Simulation summary

DFT (r2SCAN) run on FePt₁₄Ga [Amm2] finished: largest sphere-integrated spin magnetic moment = 3.51 μB
r2SCAN+rVV10 shifted to the HSE06 gap run on C₂H₈Cl₂MnN₄O₂ [Iba2] finished: refractive index along the a axis at 589 nm = 1.67, refractive index nb at 589 nm = 1.65, real part of the refractive index for E ∥ c at 589 nm = 1.60